Calculated properties

Q: What does r2SCAN give for substitutional B on the Ta site in amorphous Ta40W35Si25 (mean over sites) (remark: not checked against measurements; a learned potential made the glass; only 1 site gave a value; sites were chosen for an easy hop of the host's atom)?
A: The barrier to hop into a neighbouring Ta vacancy is 0.75 eV.

Task: estimate the PBEsol on r²SCAN geometries result for substitutional Pd on the Ta site in amorphous Ru37Ta37N26 (mean over sites) (remark: not checked against measurements; a learned potential made the glass; only 2 sites gave a value; sites were chosen for an easy hop of the host's atom).
Answer: barrier to hop into a neighbouring Ta vacancy 1.29 eV